First-principles data

β-Si3N4, K_i center by DD-RSH-CAM -> shortest K–N bond length, q = +1 2.49 Å